r2SCAN+rVV10 gives La2GaGe2 [C2/m] a cell volume per atom of 25.0 A^3/atom. r2SCAN predicts that silver beryllium tin telluride (Ag2BeSnTe4) [I-42m] has a cell volume per atom of 30.4 A^3/atom.